Formula; System; Theory; Remark; Result
hydroxylated α-Al2O3 substrate, (0001) face, bridging OH site density 15.3 nm⁻²; "reaction O-SiMe3* + WF6 → O-WF5* + SiMe3F (inhibitor's displacement; following O-H* + SiMe3(NMe2) → O-SiMe3* + HNMe2; the grafted Si is bonded to one O of the surface), lateral cell area of 1.37 nm²"; RPBE//r2SCAN+rVV10; not checked against measurements; "adsorption energy before reaction (negative if bound) 0.18 eV; reaction energy (from the separated reactants to the separated products, at the best site found) -1.30 eV"
slab of Si(110) whose top-layer atoms are each capped with one F; etch step (*Si)(*SiF)2SiF + H2O(g) → (*Si)(*SiF)2Si(OH) + HF(g) (H2O replacing F), 1.25 nm² slab model; RPBE//r2SCAN+rVV10; not checked against measurements; "adsorption energy before reaction (negative if bound) 0.02 eV; reaction energy (from the separated reactants to the separated products) 0.30 eV; reaction energy (from the separated reactants to the adsorbed products, before desorption) 1.09 eV"
clean β-Ga2O3(010) surface; "etch step *GaBr2 + HBr(g) → *GaBr2-Br + H (on 1 O) (HBr splitting its H-Br bond; once the site has reacted with 2 HBr), 1.37 nm² slab model"; rev-vdW-DF2//r2SCAN+rVV10; "not checked against measurements; the surface is metastable, as it has a lower form"; adsorption energy before reaction (negative if bound) -0.34 eV
hydroxylated α-cristobalite SiO2(101) with 4.9 single silanols per nm²; "reaction O-WCl4* + N2H4 → O-WCl3(NHNH2)* + HCl (co-reactant's ligand exchange; following O-H* + WCl5 → O-WCl4* + HCl; the grafted W is bonded to one O and one OH of the surface), lateral cell area of 1.63 nm²"; HSE06-D3(BJ)//r2SCAN+rVV10; not checked against measurements; "adsorption energy before reaction (negative if bound) -1.80 eV; reaction energy (from the separated reactants to the separated products, at the best site found) -0.43 eV"
clean Ge(001)-2×1; reaction SnH4(g) → SnH3* + H* (dissociative adsorption) at the two atoms of one dimer (bare Ge and bare Ge), 2.56 nm² cell; RPBE//r2SCAN+rVV10; not checked against measurements; "adsorption energy before reaction (negative if bound) -0.03 eV; reaction energy (from the separated reactants to the product) -1.15 eV"
pristine GaAs(110) surface; reaction SiH3(NiPr2) → SiH3* + NiPr2* (dissociative adsorption), lateral cell area of 1.35 nm²; RPBE//r2SCAN+rVV10; not checked against measurements; "adsorption energy before reaction (negative if bound) 0.10 eV; reaction energy (from the separated reactants to the product) 1.07 eV; reaction energy (from the separated reactants to the product, at the best site found) 1.06 eV"
hydroxylated ZnO (wurtzite) (0001), 5.6 bridging OH/nm^2; "reaction O-Sn(NMe2)3* + H2O → O-Sn(NMe2)2(OH)* + HNMe2 (co-reactant's ligand exchange; following O-H* + Sn(NMe2)4 → O-Sn(NMe2)3* + HNMe2; the grafted Sn is bonded to one O and one OH of the surface), lateral cell area of 1.08 nm²"; r2SCAN+rVV10; "not checked against measurements; the polar slab has an unscreened field"; "adsorption energy before reaction (negative if bound) -1.30 eV; reaction energy (from the separated reactants to the separated products) -0.15 eV; reaction energy (from the separated reactants to the separated products, at the best site found) -0.81 eV; reaction energy (from the separated reactants to the adsorbed products, before desorption) -1.26 eV; desorption energy of the gaseous product 1.11 eV"
β-Si3N4(10-10) surface with 4.5 NH2 groups and 4.5 NH groups per nm²; etch step (*N)3SiF + H2O(g) → (*N)2SiF(OH) + *NH (H2O breaking the Si-N back bond), 1.32 nm² slab model; HSE06-D3(BJ)//r2SCAN+rVV10 with a CCSD(T) cluster correction; not checked against measurements; adsorption energy before reaction (negative if bound) -0.63 eV
clean (11-20) AlN; "reaction AsH3(g) → AsH2* + H* (dissociative adsorption; AsH2 goes to the Al atom and H to the N atom) at two bonded surface atoms (bare Al and bare N), lateral cell size 1.07 nm²"; HSE06-D3(BJ)//r2SCAN+rVV10; not checked against measurements; "adsorption energy before reaction (negative if bound) -1.07 eV; reaction energy (from the separated reactants to the product) -1.71 eV"
bare Au(111); reaction H2 → H* + H* (dissociative adsorption), 1.16 nm² cell; rev-vdW-DF2//r2SCAN+rVV10; not checked against measurements; "adsorption energy before reaction (negative if bound) -0.04 eV; reaction energy (from the separated reactants to the product) 0.34 eV"
hydroxylated (-111) surface of monoclinic HfO2, bearing 2.3 terminal and 2.3 bridging OH groups per square nanometre; "reaction O-H* + Cu(dmap)2 → O-Cu(dmap)* + Hdmap (first ligand exchange; dmap = 1-dimethylamino-2-propoxo), lateral cell area of 1.31 nm²"; ωB97M-V//r2SCAN+rVV10; not checked against measurements; "adsorption energy before reaction (negative if bound) -2.42 eV; reaction energy (from the separated reactants to the separated products) -0.52 eV; reaction energy (from the separated reactants to the separated products, at the best site found) -1.54 eV; reaction energy (from the separated reactants to the adsorbed products, before desorption) -2.85 eV; desorption energy of the gaseous product 2.32 eV"
bare In0.5Ga0.5As(110); "etch step *GaBr2 + Br2(g) → *GaBr2-Br + Br (on 1 As), where Br is shared with In (Br2 splitting its Br-Br bond; once the site has reacted with 2 Br2), 1.46 nm² cell"; RPBE//r2SCAN+rVV10; "not checked against measurements; the alloy is an ordered stand-in; the reference surface relaxed to a lower form"; "adsorption energy before reaction (negative if bound) 0.23 eV; reaction energy (from the separated reactants to the product) -1.56 eV"